{"formula": "tetragonal O6 Sn1 Sr2 Zr1", "sg": "P4/mbm, tetragonal", "xc": "DFT (r2SCAN)", "remark": "doubtful", "hole eff. mass (directional harmonic avg.) [mₑ]": 2.216}
{"formula": "Ga3P2Sb", "sg": "P3m1", "xc": "PET-OMAD-S (machine-learned potential)", "formation energy from the elements [eV per atom]": -0.25}
{"formula": "orthorhombic Ge1 Nb1 Ni1", "sg": "Pnma, orthorhombic", "xc": "DFT (PBE)", "maximum spin magnetic moment on a single atom [μ_B]": 0.000}
{"formula": "Pb2ZrTiO6", "sg": "Amm2", "xc": "DFT (PBE)", "remark": "doubtful: it includes the strain energy of another functional's geometry", "formation energy from the elements [eV per atom]": -2.38}
{"formula": "monoclinic Ga2 In4 P3 Sb3", "sg": "Cm, monoclinic", "case": "+1.6% biaxial strain parallel to (001)", "xc": "DFT (LDA)", "strain-induced change in total energy [meV atom⁻¹]": 4.140, "average in-plane stress (tensile positive) [GPa]": 1.500}
{"formula": "MnFe2Pt3Ni6", "sg": "Pmm2", "case": "+3.6% biaxial strain in the (100) plane", "xc": "LAK", "theoretical VBM–CBM gap [eV]": 0.00}
{"formula": "tetragonal Mo1 O6 W1", "sg": "P4cc, tetragonal", "case": "-1.5% biaxial strain parallel to (100)", "xc": "CHGNet 0.3.0 (machine-learned potential)", "volume [Å3/atom]": 14.3}
{"formula": "cubic tungsten trioxide", "case": "-4.5% [001] uniaxial strain, lateral dimensions fixed", "xc": "vdW-DF-cx", "remark": "doubtful", "hole eff. mass (directional harmonic avg.) [mₑ]": 1.624}
{"formula": "Ga2Al3NP4", "sg": "Cm", "case": "-1.5% biaxial strain in the (100) plane", "xc": "HSE06@PBE", "theoretical VBM–CBM gap [eV]": 1.77}
{"formula": "monoclinic Nb1 O8 Ti3", "sg": "C2/m, monoclinic", "xc": "DFT (PBE)", "unit cell dimension a [Å]": 9.413, "cell parameter along the b axis [Å]": 5.985, "c lattice constant [Å]": 4.706, "volumetric mass density [g cm⁻³]": 4.566, "average nearest-neighbor distance ⟨d_NN⟩ [Å]": 1.985, "angle β between the conventional lattice vectors a and c [°]": 90.49}
{"formula": "orthorhombic Cu1 Rh1", "sg": "Pmma, orthorhombic", "case": "-2.4% uniaxial strain parallel to [010]", "xc": "DFT (PBE)", "volume [Å3/atom]": 13.2}
{"formula": "trigonal Ga1 Lu1 N3 Y1", "sg": "P3m1, trigonal", "xc": "PET-OMAD-S (machine-learned potential)", "G_H [GPa]": 52.09, "polycrystalline Young's modulus (Hill) [GPa]": 142.5, "elastic stiffness c11 [GPa]": 289.0, "elastic stiffness c12 [GPa]": 151.6, "elastic stiffness c13 [GPa]": 107.8, "elastic stiffness c33 [GPa]": 304.1}
{"formula": "orthorhombic titanium monosilicide (TiSi)", "sg": "Cmmm, orthorhombic", "case": "+2% uniaxial strain parallel to [001]", "experimental value": "unstrained TiSi (Pnma): band gap = 0 eV (metallic, no gap)", "xc": "revPBE", "theoretical VBM–CBM gap [eV]": 0.00}
{"formula": "rock-salt hafnium carbide", "sg": "Fm3̄m, cubic", "xc": "RPBE", "mean density of states in a window of roughly ±0.2 eV centred on E_F [states/eV per atom]": 0.138}
{"formula": "Li4AuCuSb2", "sg": "R3m", "case": "+3% biaxial strain in the (0001) plane", "xc": "PBE0", "theoretical VBM–CBM gap [eV]": 0.93}
{"formula": "SnO", "case": "sheet", "xc": "MS2", "VBM depth below vacuum [eV]": 5.76}
{"formula": "HfZr2O6", "sg": "C2", "case": "-3% uniaxial strain along [001]", "xc": "HSE06@PBE", "theoretical minimum direct energy gap [eV]": 6.188}
{"formula": "Li4MnFe3O8", "sg": "P-1", "xc": "PBE+U", "net spin moment [μB/atom]": 0.06}
{"formula": "orthorhombic Al1 Co1 Cu1", "sg": "Pmmm, orthorhombic", "case": "lattice fixed to that of CuRhAl", "xc": "PET-OMat-S (machine-learned potential)", "G_H [GPa]": 40.26, "polycrystalline Young's modulus (Hill) [GPa]": 98.39, "ν_H": 0.222, "polycrystalline longitudinal sound velocity [km/s]": 4.699, "transverse sound velocity v_t of the polycrystalline aggregate [km/s]": 2.809, "elastic Debye temperature θ_D [K]": 365.7}
{"formula": "trigonal Cr1 N2 W1", "sg": "P3m1, trigonal", "case": "lattice fixed to that of WMoN₂", "xc": "DFT (PBEsol)", "mean density of states in a window of roughly ±0.2 eV centred on E_F [states/eV per atom]": 0.321, "mean magnitude of the group velocity on the Fermi surface [10⁵ m/s]": 3.009, "spin polarization near the Fermi level [%]": 26.76, "maximum spin magnetic moment on a single atom [μ_B]": 1.621}
{"formula": "Fe4PtNi3", "sg": "P4/mmm", "xc": "DFT (PBEsol)", "mean density of states in a window of roughly ±0.2 eV centred on E_F [states/eV per atom]": 0.653, "spin polarization near the Fermi level [%]": -34.89, "maximum spin magnetic moment on a single atom [μ_B]": 2.625}
{"formula": "orthorhombic Mo1 Ru3", "sg": "Imm2, orthorhombic", "case": "-0.75% uniaxial strain parallel to [001]", "xc": "LAK", "mean density of states in a window of roughly ±0.2 eV centred on E_F [states/eV per atom]": 0.804, "mean magnitude of the group velocity on the Fermi surface [10⁵ m/s]": 5.130}
{"formula": "cubic Cs1 I6 Rb1 Te1", "sg": "F4̄3m, cubic", "xc": "SCAN", "CBM effective mass [mₑ]": 0.25}
{"formula": "Li2PdGa", "sg": "F-43m", "xc": "optB88-vdW", "volume [Å3/atom]": 14.1}